Simulation summary

Calculations on the (0001) Au3Sb2 surface in P-3m1, #164 (thickness t = 8.2 Å) with PBEsol+D3(BJ) yield a density of states within about 0.2 eV of the Fermi level of 0.450 states/eV per atom. With hybrid DFT (HSE06), we obtain for the (1 1 0) Ti3Se4 surface in C2/m, #12 (thickness t = 13.3 Å) a density of states within about 0.2 eV of the Fermi level of 0.400 states/eV per atom. Calculations on the (110) surface of Sc3Rh2Pt in P4/mmm (9.1 Å film) with DFT (PBEsol) (remark: doubtful) yield a density of states within about 0.2 eV of the Fermi level of 0.535 states/eV per atom. Calculations on the (001) surface of Hf2Sb in I4/mmm (9.4 Å film) with DFT (LDA) yield a density of states within about 0.2 eV of the Fermi level of 1.464 states/eV per atom. With DFT (PBEsol), we obtain for a slab cut parallel to the (100) plane of RuAl8 (around 13 Å thick, {110} surface in the parent cubic setting, substitutional Co on the outermost Al sites) a density of states within about 0.2 eV of the Fermi level of 0.779 states/eV per atom, a spin polarisation near the Fermi level of -11.54 % and a largest spin moment on one atom of 0.700 μB. With DFT (PBEsol), we obtain for the (11-20) surface of C40 VSi2 in P6422 (5.3 Å film) a density of states within about 0.2 eV of the Fermi level of 0.824 states/eV per atom. With MS-PBEl, we obtain for the (0 0 1) W2Cr surface in Cmcm, #63 (thickness t = 8.7 Å) a density of states within about 0.2 eV of the Fermi level of 0.932 states/eV per atom. Calculations on the (10-10) surface of Sc3FeGa3Sn2 in P-62m (18.0 Å film) with r2SCAN+rVV10 yield a density of states within about 0.2 eV of the Fermi level of 0.399 states/eV per atom. With vdW-DF-C09, we obtain for the (1 1 0) Ta2MoCo surface in P4/mmm, #123 (thickness t = 8.9 Å) a density of states within about 0.2 eV of the Fermi level of 0.816 states/eV per atom. Calculations on the (1 1 0) HfTiMoNi surface in P4mm, #99 (thickness t = 4.5 Å) with hybrid DFT (HSE06) (remark: doubtful) yield a density of states within about 0.2 eV of the Fermi level of 0.700 states/eV per atom. With r2SCAN+rVV10, we obtain for the (110) surface of YInBi2 in P4/mmm (11.8 Å film) a density of states within about 0.2 eV of the Fermi level of 0.501 states/eV per atom. With mBEEF, we obtain for the (110) surface of RhNiCu4 in P4/mmm (5.4 Å film) (remark: doubtful) a density of states within about 0.2 eV of the Fermi level of 0.742 states/eV per atom. With hybrid DFT (HSE06), we obtain for the (3 1 1) L1₂-ordered Pt3Ag surface (thickness t = 4.8 Å) a density of states within about 0.2 eV of the Fermi level of 0.518 states/eV per atom. Calculations on Sr2NiCu in R3m, #160 with r2SCAN+rVV10 yield a density of states within about 0.2 eV of the Fermi level of 0.738 states/eV per atom and a mean Fermi velocity of 4.032 10⁵ m/s. With DFT (PBEsol), we obtain for the (1 1 0) B27-TiB surface (thickness t = 6.8 Å) a density of states within about 0.2 eV of the Fermi level of 0.699 states/eV per atom. With TM, we obtain for the (1 0 0) CaAu2Si2 surface in I4/mmm, #139 (thickness t = 12.9 Å) a density of states within about 0.2 eV of the Fermi level of 0.388 states/eV per atom. With DFT (PBEsol), we obtain for the (100) surface of SmAu2Si2 in I4/mmm (6.4 Å film) a density of states within about 0.2 eV of the Fermi level of 2.195 states/eV per atom, a spin polarisation near the Fermi level of 78.38 % and a largest spin moment on one atom of 5.713 μB. Calculations on La5AgIn4 in P4/mmm, #123 with v2-sregTM yield a density of states within about 0.2 eV of the Fermi level of 0.832 states/eV per atom. Calculations on a (100) film of CaNiCN (about 9 Å thick (on the ordered crystal's own axes), with Sr for the outermost Ca) with hybrid DFT (HSE06) yield a density of states within about 0.2 eV of the Fermi level of 0.344 states/eV per atom. Calculations on Mo4InGeC2 in P-6m2, #187 with DFT (LDA) yield a density of states within about 0.2 eV of the Fermi level of 0.519 states/eV per atom. With DFT (r2SCAN), we obtain for the (0 1 0) PuOsB4 surface in Cmmm, #65 (thickness t = 9.4 Å) (remark: not the ground state) a density of states within about 0.2 eV of the Fermi level of 0.414 states/eV per atom, a spin polarisation near the Fermi level of 43.06 % and a largest spin moment on one atom of 4.429 μB. Calculations on hcp Ag in P6_3/mmc, #194 with r2SCAN+D3(BJ) yield a density of states within about 0.2 eV of the Fermi level of 0.271 states/eV per atom and a mean Fermi velocity of 13.94 10⁵ m/s. With N12, we obtain for the (1 0 0) LaCuRhGe2 surface in I-4m2, #119 (thickness t = 8.4 Å) a density of states within about 0.2 eV of the Fermi level of 0.659 states/eV per atom. Calculations on the (1 1 1) AuCu3-type YSn3 surface (thickness t = 5.4 Å) with DFT (r2SCAN) (remark: doubtful) yield a density of states within about 0.2 eV of the Fermi level of 0.735 states/eV per atom.